Mg$_{6}$Pd$_{8}$PbAs in P2/m
functional: PET-OMAD-S (machine-learned potential)
remark: without LO-TO splitting
highest-frequency Γ mode without LO–TO splitting: 289 cm⁻¹